Relaxed structures from a DFT study of the aqueous equilibrium [Ti(H2O)6]³⁺ + H2PO4⁻ ⇌ [Ti(H2PO4)(H2O)5]²⁺ + H2O; ligand, in any protonation state: phosphate

They can include metastable forms and fragments. Learned potentials proposed many of the starting structures.

A dissolved species (12 H, 9 O, 1 P and 1 Ti atoms, charge +2, doublet), relaxed in B3LYP-D4 in a continuum of water:
23
pbc="F F F"
Ti -0.181 0.514 -0.444
O 0.879 -1.059 -0.634
P 1.442 -2.25 0.169
O 2.264 -1.648 1.388
O 2.267 -3.228 -0.56
O 0.097 -2.866 0.784
O 1.186 1.836 -1.243
O 0.613 0.876 1.475
O -1.118 0.452 -2.278
O -1.696 -0.761 0.388
O -1.522 2.063 0.037
H 1.863 -0.84 1.769
H 0.2 -3.663 1.334
H 1.201 2.133 -2.168
H 1.739 2.443 -0.723
H 0.034 0.822 2.255
H 1.225 1.616 1.628
H -0.869 0.992 -3.047
H -2.022 0.124 -2.423
H -2.203 -0.414 1.141
H -1.346 -1.634 0.669
H -1.718 2.299 0.959
H -2.338 2.193 -0.476

A dissolved species (14 H, 10 O, 1 P and 1 Ti atoms, charge +2, doublet), relaxed in B3LYP-D4 in a continuum of water:
26
pbc="F F F"
Ti -0.103 -0.652 0.025
O -0.652 1.225 0.381
P -0.334 2.621 -0.158
O -1.069 3.696 0.746
O -0.589 2.803 -1.613
O 1.193 2.818 0.259
O 0.7 -2.337 1.165
O 0.927 -1.926 -1.422
O 1.899 0.075 0.272
O -0.53 0.107 -1.99
O -1.81 -1.753 -0.367
O -0.884 -0.593 2.086
H -1.989 3.888 0.489
H 1.645 3.591 -0.124
H 1.501 -2.788 0.853
H 0.825 -2.185 2.116
H 0.642 -2.853 -1.489
H 1.899 -1.941 -1.393
H 1.971 1.053 0.288
H 2.387 -0.248 1.048
H 0.051 -0.258 -2.675
H -0.559 1.087 -2.111
H -2.127 -1.946 -1.264
H -2.174 -2.423 0.234
H -1.478 -1.305 2.377
H -1.343 0.244 2.267

A dissolved species (12 H, 9 O, 1 P and 1 Ti atoms, charge +2, doublet), relaxed in B3LYP-D4 in a continuum of water:
23
pbc="F F F"
Ti 0.55 0.311 -0.299
O -0.802 0.925 0.894
P -2.085 0.474 1.622
O -1.556 -0.819 2.405
O -3.096 -0.048 0.512
O -2.756 1.462 2.484
O 0.832 -1.328 1.058
O 2.151 1.294 0.55
O 1.974 -0.709 -1.467
O -0.853 -0.787 -1.417
O 0.397 1.845 -1.674
H -2.204 -1.276 2.969
H -2.663 -0.523 -0.225
H 0.086 -1.438 1.687
H 0.995 -2.203 0.668
H 2.549 2.11 0.204
H 2.799 0.868 1.136
H 1.768 -1.553 -1.902
H 2.911 -0.736 -1.209
H -1.132 -0.488 -2.3
H -0.816 -1.759 -1.446
H -0.036 1.761 -2.541
H 0.987 2.616 -1.708

A dissolved species (12 H, 9 O, 1 P and 1 Ti atoms, charge +2, doublet), relaxed in B3LYP-D4 in a continuum of water:
23
pbc="F F F"
Ti 0.541 0.297 -0.325
O -0.809 0.978 0.835
P -2.08 0.56 1.604
O -1.519 -0.655 2.484
O -3.082 -0.07 0.544
O -2.768 1.598 2.39
O 0.836 -1.249 1.131
O 2.144 1.339 0.45
O 1.963 -0.782 -1.44
O -0.858 -0.887 -1.358
O 0.371 1.748 -1.787
H -2.155 -1.086 3.082
H -2.638 -0.585 -0.159
H 0.098 -1.312 1.776
H 0.99 -2.15 0.801
H 2.535 2.132 0.047
H 2.806 0.946 1.043
H 1.761 -1.652 -1.824
H 2.904 -0.784 -1.195
H -1.153 -0.651 -2.255
H -0.799 -1.857 -1.325
H -0.052 1.607 -2.651
H 0.962 2.515 -1.867

A dissolved species with 12 outer waters (36 H, 21 O, 1 P and 1 Ti atoms, charge +2, doublet), relaxed in B3LYP-D4 in a continuum of water:
59
pbc="F F F"
Ti -0.004 0.753 0.466
O -1.019 1.634 1.866
P -2.212 1.289 2.782
O -1.67 0.037 3.597
O -3.37 0.751 1.828
O -2.733 2.371 3.645
O 0.338 -0.831 1.898
O 1.815 1.603 0.957
O 0.943 -0.467 -0.872
O -1.818 -0.088 -0.273
O -0.207 2.263 -0.947
H -2.281 -0.363 4.297
H -2.999 0.331 1.01
H -0.273 -0.739 2.661
H 0.23 -1.774 1.566
H 2.231 2.161 0.251
H 2.492 1.007 1.372
H 0.54 -0.957 -1.64
H 1.905 -0.723 -0.792
H -2.098 0.366 -1.119
H -1.861 -1.07 -0.446
H -0.861 2.095 -1.676
H 0.638 2.627 -1.307
O 2.401 2.933 -1.3
H 2.808 3.808 -1.387
H 2.996 2.293 -1.776
O -1.406 -0.156 -4.66
H -2.11 -0.57 -5.186
H -0.846 0.303 -5.307
O 3.146 -0.416 2.061
H 3.685 -0.433 2.89
H 2.252 -0.749 2.281
O -4.507 2.769 -2.734
H -4.601 3.253 -3.57
H -5.296 2.206 -2.69
O -1.755 -2.676 -0.921
H -1.246 -2.524 -1.756
H -2.555 -3.166 -1.162
O 3.515 -1.011 -0.54
H 3.817 -1.916 -0.708
H 3.547 -0.881 0.442
O -3.221 -0.985 5.423
H -3.928 -1.533 5.045
H -2.743 -1.577 6.026
O -0.135 -1.824 -2.903
H 0.475 -2.416 -3.37
H -0.558 -1.259 -3.596
O 3.986 1.03 -2.372
H 3.879 0.282 -1.74
H 3.673 0.687 -3.223
O 0.011 -3.309 1.06
H 0.815 -3.676 0.663
H -0.628 -3.209 0.313
O -2.187 1.351 -2.472
H -1.978 0.868 -3.304
H -3.026 1.851 -2.62
O 4.729 -0.405 4.288
H 4.338 0.068 5.04
H 4.929 -1.289 4.635

A dissolved species with 12 outer waters (36 H, 21 O, 1 P and 1 Ti atoms, charge +2, doublet), relaxed in B3LYP-D4 in a continuum of water:
59
pbc="F F F"
Ti -0.687 1.08 0.191
O -2.277 1.547 1.156
P -3.591 0.83 1.573
O -3.132 -0.43 2.415
O -4.231 0.262 0.231
O -4.556 1.682 2.3
O -0.361 -0.365 1.773
O 0.641 2.37 1.079
O 0.954 0.081 -0.703
O -1.829 -0.234 -1.029
O -0.814 2.456 -1.341
H -3.295 -1.36 2.003
H -3.528 -0.018 -0.408
H -1.201 -0.521 2.251
H -0.006 -1.273 1.521
H 1.038 3.093 0.528
H 1.278 2.034 1.754
H 0.821 -0.877 -0.808
H 1.86 0.179 -0.271
H -1.789 -0.003 -1.992
H -1.69 -1.223 -0.929
H -1.039 2.122 -2.244
H -0.11 3.154 -1.388
O 1.197 4.154 -0.837
H 2.025 4.136 -1.34
H 0.978 5.111 -0.69
O -1.392 0.881 -3.445
H -0.455 0.682 -3.698
H -1.902 0.97 -4.263
O 0.555 -2.737 1.11
H 0.546 -3.393 1.848
H 1.474 -2.725 0.728
O 1.878 -2.786 -2.615
H 1.053 -2.28 -2.695
H 2.433 -2.462 -3.342
O 1.285 0.526 -3.533
H 1.286 0.397 -2.563
H 1.669 -0.289 -3.892
O 1.964 0.807 2.817
H 2.169 0.909 3.758
H 1.143 0.272 2.757
O -3.476 -2.743 1.383
H -3.293 -3.447 2.024
H -2.796 -2.849 0.671
O -1.527 -2.796 -0.533
H -1.486 -3.465 -1.233
H -0.694 -2.887 0.009
O 2.975 -2.592 -0.069
H 3.222 -1.66 0.103
H 2.656 -2.609 -1.001
O 3.27 0.156 0.516
H 2.994 0.405 1.43
H 3.936 0.804 0.241
O 0.47 6.722 -0.364
H 1.101 7.211 0.188
H 0.377 7.262 -1.165
O 0.371 -4.509 3.185
H 0.991 -4.33 3.91
H 0.548 -5.431 2.938

A dissolved species with 12 outer waters (38 H, 22 O, 1 P and 1 Ti atoms, charge +2, doublet), relaxed in B3LYP-D4 in a continuum of water:
62
pbc="F F F"
Ti -0.341 -0.5 -0.448
O -1.442 1.122 -0.291
P -1.438 2.634 -0.498
O -2.553 3.234 0.445
O -1.651 3.08 -1.908
O -0.029 3.108 0.069
O 0.631 -2.143 0.654
O 0.993 -1.367 -1.843
O 1.306 0.688 0.228
O -0.452 0.588 -2.667
O -1.771 -1.785 -1.194
O -1.326 -0.671 1.522
H -2.573 2.757 1.332
H 0.326 4.031 -0.227
H 1.552 -2.421 0.407
H 0.633 -2.067 1.635
H 1.041 -2.36 -1.922
H 1.928 -1.056 -1.773
H 1.088 1.641 0.129
H 1.583 0.58 1.184
H 0.416 0.624 -3.097
H -0.813 1.5 -2.687
H -1.934 -1.791 -2.177
H -1.769 -2.712 -0.851
H -2.022 -1.381 1.606
H -1.74 0.167 1.835
O 3.131 -2.929 -0.045
H 3.738 -3.213 0.655
H 3.49 -2.086 -0.402
O -2.076 -1.347 -3.793
H -1.59 -1.923 -4.403
H -1.473 -0.589 -3.617
O 0.837 5.398 -0.66
H 0.326 5.558 -1.499
H 1.77 5.362 -0.923
O 0.234 2.719 2.919
H 0.238 2.966 1.973
H 0.881 1.982 2.974
O 3.45 -0.431 -1.166
H 2.936 0.213 -0.633
H 4.088 0.08 -1.686
O -0.831 5.527 -2.778
H -1.169 4.626 -2.547
H -0.432 5.435 -3.656
O -1.349 -4.063 0.177
H -0.487 -3.647 0.394
H -1.165 -4.968 -0.116
O -2.253 1.743 2.608
H -1.359 2.08 2.894
H -2.822 1.76 3.392
O 1.424 -4.007 -1.975
H 2.11 -3.902 -1.282
H 0.711 -4.509 -1.549
O 1.975 0.535 2.796
H 2.912 0.527 3.043
H 1.574 -0.286 3.168
O -3.106 -2.663 1.757
H -3.175 -2.976 2.671
H -2.581 -3.348 1.286
O 0.481 -1.64 3.366
H -0.373 -1.258 3.075
H 0.292 -2.224 4.116

A dissolved species with 12 outer waters (38 H, 22 O, 1 P and 1 Ti atoms, charge +2, doublet), relaxed in B3LYP-D4 in a continuum of water:
62
pbc="F F F"
Ti -0.585 -0.231 -0.32
O -1.246 1.625 -0.053
P -0.945 3.119 -0.023
O -1.739 3.726 1.206
O -1.266 3.898 -1.251
O 0.606 3.211 0.351
O 0.18 -1.941 0.872
O 0.651 -1.412 -1.65
O 1.338 0.569 0.19
O -0.699 0.613 -2.401
O -2.269 -1.194 -0.945
O -1.686 -0.22 1.595
H -1.701 3.135 2.016
H 1.154 3.97 -0.071
H 1.115 -2.175 0.659
H 0.157 -1.85 1.856
H 0.231 -2.234 -2.016
H 1.505 -1.708 -1.268
H 1.295 1.55 0.202
H 1.717 0.31 1.071
H 0.196 0.889 -2.724
H -1.234 1.421 -2.421
H -2.415 -1.469 -1.894
H -2.778 -1.826 -0.363
H -1.836 -1.01 2.133
H -1.578 0.546 2.215
O 2.689 -2.395 -0.079
H 3.054 -3.284 -0.214
H 3.42 -1.856 0.262
O 1.968 5.047 -0.817
H 1.682 4.815 -1.742
H 2.922 4.874 -0.784
O 1.234 2.559 3.094
H 1.14 2.881 2.175
H 1.697 1.695 3.002
O -3.522 -3.046 0.503
H -2.742 -3.649 0.489
H -3.653 -2.818 1.436
O 0.78 4.179 -3.083
H -0.019 4.055 -2.517
H 1.142 3.274 -3.191
O -2.575 -2.162 -3.402
H -1.833 -2.796 -3.265
H -2.272 -1.56 -4.1
O 0.34 -1.691 3.582
H 0.533 -2.492 4.095
H -0.364 -1.232 4.069
O 2.282 0.028 2.657
H 1.694 -0.633 3.091
H 3.192 -0.265 2.816
O -1.112 -4.286 0.113
H -0.766 -5.065 0.573
H -0.608 -3.514 0.465
O -0.506 -3.71 -2.495
H -0.727 -4.088 -1.608
H 0.042 -4.368 -2.948
O -1.373 1.97 3.171
H -0.399 2.152 3.298
H -1.79 2.039 4.043
O 1.746 1.521 -3.176
H 2.13 1.164 -3.993
H 2.407 1.347 -2.487
